Simulation summary

Q: What does PBEsol+D3(BJ) give for In3PAs2 in I-4m2 (remark: doubtful: it includes the strain energy of another functional's geometry)?
A: The energy relative to the ordered C2221 structure is 1.728 meV atom⁻¹.